Formula, Symmetry, Functional, Net magnetic moment [μB/atom]
ZrTl₄O₄, P1̄, r²SCAN, 0.00
Ca₁₁Tl₂Ge₁₇O₄₈, P1, HSE, 0.00
Al₃Ni₅Mn₄, P3m1, r²SCAN, 0.84
GaAsO₃, P6₃22, r2SCAN+rVV10, 0.00